non-crystalline In–Ga–Zn oxide with [In]:[Ga]:[Zn] = 4:1:1, O atom (bonded to 3 In and 1 Zn; 2.77 Å from the defect) at an O vacancy holding two H (charge +2; as one H on metal and a hydroxyl; the missing O was bonded to 3 In and 1 Zn; nearest metals In at 2.1 Å, In at 2.3 Å, Zn at 2.3 Å, In at 2.6 Å and Ga at 3.3 Å); r²SCAN (remark: such values missed their lab check; a learned potential made the glass); ¹⁷O quadrupole coupling C_Q (eQV_zz/h) 2.30 MHz; quadrupolar asymmetry parameter ηQ 0.58
non-crystalline In–Ga–Zn oxide with [In]:[Ga]:[Zn] = 3:1:1, O atom (bonded to 3 In; to 4 In without the defect; 3.92 Å from the defect) at an O vacancy with one H 2.7 Å away (charge -1; as H on metal; the missing O was bonded to 2 In and 1 Ga; the metals nearest to the vacant site are In at 1.5 Å, Ga at 1.7 Å, In at 2.9 Å, Zn at 3.2 Å and In at 3.3 Å); r²SCAN (remark: such values missed their lab check; a learned potential made the glass; metals trap two of the electrons, and in HSE06 such forms are almost never as stable as charge +1; includes a lasting rearrangement of the glass); ¹⁷O quadrupole coupling C_Q (eQV_zz/h) 3.64 MHz; quadrupolar asymmetry parameter ηQ 0.27